Computed values

| compound | symmetry | experiment | theory | result |
|---|---|---|---|---|
| LaAlSc2O6 | P3m1 | - | DFT (PBEsol) | directionally averaged hole effective mass (harmonic mean) 1.348 m_0 |
| beta-AlNi | - | density = 5.86 g/cm³, a = 2.89 Å (CsCl type, phase in Cr-NiAl eutectic) | DFT (PBE) | D_calc 5.877 g/cm^3; average distance from each atom to its closest neighbor 2.505 Å; a-axis length 2.893 Å; ⟨d⟩ from the Al site to its 8 NNs 2.505 Å |